DFT results

| compound | space group | case | functional | remark | density of states within about 0.4 eV of the Fermi level [states/eV per atom] |
|---|---|---|---|---|---|
| Ti$_3$Cu | P4/mmm | - | optB88-vdW | doubtful: the average over energy may be far from the value at the Fermi level itself, and can even change the other way | 1.047 |
| Sr$_2$Zn$_3$Al$_4$Si | P$\bar{4}$m2 | neutral interstitial H atom ($\mathrm{H_{i}}$), 30-atom cell | HSE06 | - | 0.257 |
| Sc2PtPd | P4/mmm | Y substituting for Sc, 1 in 16 | r²SCAN | - | 0.600 |
| Pt$_5$Ag$_3$ | Cm | neutral Pt-site vacancy ($\mathrm{V_{Pt}}$) (site 1 of 3), 32-atom cell | GGA-PBEsol | - | 0.778 |
| D024 TiPt$_3$ | P6$_3$/mmc | Pd on the Pt site ($\mathrm{Pd_{Pt}}$) (site 1 of 2), 1 in 24 | HSEsol | - | 0.238 |
| Cr | Pm$\bar{3}$n | substitutional Li ($\mathrm{Li_{Cr}}$) (14-fold site), 1 in 32 | HSEsol | - | 0.449 |
| HfNb$_4$MoN$_6$ | R3 | - | rSCAN | - | 0.193 |
| La$_2$Pd$_4$GeAs$_3$ | P$\bar{4}$m2 | neutral As self-interstitial ($\mathrm{As_{i}}$), 30-atom cell | HSE06 | - | 0.317 |